When tetragonal Al2 Cu1 Sc3 in P4/mmm, tetragonal is calculated with DFT (LDA), the volume per atom is 17.5 Å^3/atom.